DFT results

1. V2TiBaO8 (No. 164): HSE lattice constant a 5.492 Å, lattice constant c 7.139 Å, density 3.696 g/cm³, mean distance to the nearest neighbour 1.798 Å
2. Sb2SnSe5 (No. 1), -1.6% (001) biaxial strain: SevenNet-l3i5+D3(BJ) (machine-learned potential) lowest optical phonon at the zone centre (negative if imaginary) 22.71 cm⁻¹
3. TlMgLiO3 (No. 44): HSE calculated smallest direct gap 2.715 eV
4. Ti3NbCN3 (R3m): HSE calculated band gap 0.00 eV